DFT results

RbIBr2 in R-3m, in the KIBr2 lattice
functional: WC
calculated band gap: 1.8 eV

BaSrCu3O5 in Amm2, under biaxial strain of -3% in the (001) plane
functional: HSE06
calculated band gap: 0.0 eV

KNaAg2C4N4 in P2/m, under 4 GPa
functional: HSE06
lowest optical phonon at the zone centre (negative if imaginary): 32.59 cm⁻¹

PtSbTe in Pmn21
functional: PET-OMat-S (machine-learned potential)
volume: 25 Å³/atom